GFN1-xTB (tight binding) predicts that Zr2SnPtS8 [C2/m] (-1.2% equibiaxial strain in (100)) has an energy relative to the unstrained cell of 1.112 meV/atom and a mean in-plane stress, positive in tension of -0.714 GPa.
AM05 predicts that In4As3P [P-43m] (+0.75% uniaxial strain along [001]) has an energy relative to the unstrained cell of 0.215 meV/atom and a uniaxial stress, positive in tension of 0.359 GPa.
DFT-PBEsol predicts that SnSiO4 [Cmmm] (+2.25% shear strain between [100] and [010]) has an energy relative to the unstrained cell of 0.975 meV/atom and a shear stress of 1.392 GPa.
DFT-PBE gives GeSiN2O [Cm] (under biaxial strain of -1.5% in the (001) plane, other dimensions fixed) an energy relative to the unstrained cell of 5.430 meV/atom and a mean in-plane stress, positive in tension of -4.471 GPa.
AM05 predicts that CsH2PO4 [P21/m] (-4.5% uniaxial strain along [001]) has an energy relative to the unstrained cell of 2.999 meV/atom and a uniaxial stress, positive in tension of -1.601 GPa.
PET-MAD-S 1.6 (machine-learned potential) gives Ta3NbO10 [Pmm2] (+1.5% equibiaxial strain in (001)) an energy relative to the unstrained cell of 6.284 meV/atom and a mean in-plane stress, positive in tension of 5.357 GPa.
PET-MAD-S 1.6 (machine-learned potential) gives PbZrO3 [Amm2] (+2.4% equibiaxial strain in (001)) an energy relative to the unstrained cell of 13.78 meV/atom and a mean in-plane stress, positive in tension of 6.129 GPa.
rigid-ion Morse (force field) gives MgZnO2 [P-4m2] (-1.2% biaxial strain in the (001) plane) an energy relative to the unstrained cell of 0.806 meV/atom and a mean in-plane stress, positive in tension of -0.930 GPa.
PET-OMAD-S (machine-learned potential) predicts that HfZrO4 [Pc] (under biaxial strain of -2.4% in the (001) plane, other dimensions fixed) has an energy relative to the unstrained cell of 18.63 meV/atom and a mean in-plane stress, positive in tension of -11.42 GPa.
DFT-PBEsol predicts that rock salt ScN [Fm-3m] (under biaxial strain of -2.25% in the (001) plane, other dimensions fixed) has an energy relative to the unstrained cell of 21.10 meV/atom and a mean in-plane stress, positive in tension of -13.91 GPa.
DFT-PBEsol predicts that ZrHfGeN [R3m] (+3% uniaxial strain along [0001]) (remark: doubtful) has an energy relative to the unstrained cell of 5.589 meV/atom.
DFT-r2SCAN gives NbWO4 [Cmmm] (ε_[100] = -2.4%, uniaxial) an energy relative to the unstrained cell of 12.53 meV/atom and a uniaxial stress, positive in tension of -14.57 GPa.
PET-MAD-S 1.6 (machine-learned potential) predicts that Ni2AuSn [Cmcm] (-2.4% equibiaxial strain in (001)) has an energy relative to the unstrained cell of 12.55 meV/atom and a mean in-plane stress, positive in tension of -6.204 GPa.
PET-OMat-S (machine-learned potential) gives Si2GeSn [P3m1] (ε = +3% along [11-20], all other strain components zero) an energy relative to the unstrained cell of 7.084 meV/atom and a uniaxial stress, positive in tension of 3.024 GPa.
SevenNet-0 (machine-learned potential) gives magnetite (Fe3O4) [Fd-3m] (+1.6% equibiaxial strain in (001)) an energy relative to the unstrained cell of 2.165 meV/atom and a mean in-plane stress, positive in tension of 1.931 GPa.
MACE-MPA-0 (machine-learned potential) gives BaSrTi2O6 [Fm-3m] (under biaxial strain of +1.5% in the (001) plane, other dimensions fixed) an energy relative to the unstrained cell of 6.953 meV/atom and a mean in-plane stress, positive in tension of 5.611 GPa.
DFT-r2SCAN gives Ti2SiGe [C2/m] (+2.4% equibiaxial strain in (001)) (remark: doubtful) an energy relative to the unstrained cell of 9.310 meV/atom.
PET-OMat-S (machine-learned potential) predicts that Sn4SiGe3 [P3m1] (strained +3.6% in shear between [0001] and [11-20]) has an energy relative to the unstrained cell of 2.723 meV/atom and a shear stress of 0.842 GPa.
PET-MAD-S 1.6 (machine-learned potential) gives TaVSi4 [P2] (under biaxial strain of +3% in the (001) plane, other dimensions fixed) an energy relative to the unstrained cell of 31.86 meV/atom and a mean in-plane stress, positive in tension of 11.77 GPa.
DFT-r2SCAN gives NbP [I41md] (-3% biaxial strain in the (001) plane, other dimensions held) an energy relative to the unstrained cell of 48.88 meV/atom and a mean in-plane stress, positive in tension of -17.06 GPa.
DFT-PBE gives Sn2GeSeTe2 [P-3m1] (-0.8% biaxial strain in the (0001) plane) (remark: doubtful) an energy relative to the unstrained cell of 0.860 meV/atom.
MACE-MPA-0 (machine-learned potential) predicts that YSc2In2N5 [Cm] (-3% equibiaxial strain in (001)) has an energy relative to the unstrained cell of 25.35 meV/atom and a mean in-plane stress, positive in tension of -10.88 GPa.
EAM (force field) gives TaWMo [Fmm2] (ε_[100] = -1.5%, uniaxial) an energy relative to the unstrained cell of 3.156 meV/atom and a uniaxial stress, positive in tension of -4.121 GPa.
PBE+D3(BJ) gives SnGeO4 [Cmmm] (under biaxial strain of +3% in the (001) plane, other dimensions fixed) an energy relative to the unstrained cell of 22.79 meV/atom and a mean in-plane stress, positive in tension of 10.42 GPa.
PBE+D3(BJ) predicts that HfPtS4 [P2/m] (+1% equibiaxial strain in (100)) has an energy relative to the unstrained cell of 1.634 meV/atom and a mean in-plane stress, positive in tension of 1.430 GPa.
DFT-PBE gives Zr3Te2S [R32] (-0.8% equibiaxial strain in (0001)) an energy relative to the unstrained cell of 1.540 meV/atom and a mean in-plane stress, positive in tension of -1.220 GPa.
SevenNet-l3i5 (machine-learned potential) predicts that CoPtPdZn [Pmm2] (under biaxial strain of +2% in the (100) plane, other dimensions fixed) has an energy relative to the unstrained cell of 9.994 meV/atom and a mean in-plane stress, positive in tension of 5.362 GPa.
GFN1-xTB (tight binding) predicts that Ga3AlN4 [Pm] (-1% equibiaxial strain in (001)) has an energy relative to the unstrained cell of 1.603 meV/atom and a mean in-plane stress, positive in tension of -2.046 GPa.
SevenNet-l3i5 (machine-learned potential) gives B2 NdCd (-1% equibiaxial strain in (110)) an energy relative to the unstrained cell of 1.553 meV/atom and a mean in-plane stress, positive in tension of -0.877 GPa.
PET-OMat-S (machine-learned potential) gives chalcopyrite AgInS2 [I-42d] (+2% equibiaxial strain in (110)) an energy relative to the unstrained cell of 5.061 meV/atom and a mean in-plane stress, positive in tension of 1.598 GPa.
PET-MAD-S 1.6 (machine-learned potential) predicts that LuPdIn [P-62m] (-1% equibiaxial strain in (0001)) has an energy relative to the unstrained cell of 1.021 meV/atom and a mean in-plane stress, positive in tension of -0.783 GPa.
PBE+D3(BJ) predicts that Bi2SbTe3 [P3m1] (under biaxial strain of +2% in the (0001) plane, other dimensions fixed) has an energy relative to the unstrained cell of 7.752 meV/atom and a mean in-plane stress, positive in tension of 1.821 GPa.